DFT results

We ran PBEsol on Ca₂ScNbO₆ (space group R3̄) (keeping the Sr₂ScNbO₆ lattice) and found that its lowest q = 0 optical phonon frequency ν_opt (minus sign if imaginary) is -43.67 cm⁻¹.
When CsBa₂O₆I (space group R3) is calculated with PBEsol (remark: doubtful), the electron effective mass is 0.62 m₀.